Simulation summary

Q: What does r2SCAN+rVV10 with HSE06 band edges give for a Sn vacancy defect (VSn) in orthorhombic strontium tin sulfide Sr2SnS4 (space group No. 40) (growth conditions most conducive to defect formation) (remark: further charges may be stable)?
A: The energy of defect formation with the Fermi level at the gap centre is 2.53 eV.

Q: What does r2SCAN with HSE06 band edges give for Si on B's site in Sr6ScAl(BO3)6 (space group R-3) (in the growth that favours it most) (remark: further charges may be stable)?
A: The energy of defect formation with the Fermi level at the gap centre is 0.75 eV.

Task: estimate the r2SCAN with HSE06 band edges result for Ge on P's site in MgP2 (space group P43212) (site 8b at 0.2 0.72 0.44, in the growth that favours it most).
Answer: energy of defect formation with the Fermi level at the gap centre 1.32 eV

Task: estimate the r2SCAN with HSE06 band edges result for a Ti atom occupying a Ta lattice site (TiTa) in monoclinic barium bismuth tantalum oxide Ba2BiTaO6 (space group No. 12) (growth conditions most conducive to defect formation) (remark: The perfect crystal gains by a distortion that a defect or a carrier set off in another calculation, so it is probably unstable at 0 K, and these numbers are for the undistorted form).
Answer: energy of defect formation with the Fermi level at the gap centre -0.59 eV